* orthorhombic HfTaW in Imma: DFT-HSE06 (remark: without LO-TO splitting) highest-frequency Γ mode without LO–TO splitting 247 cm⁻¹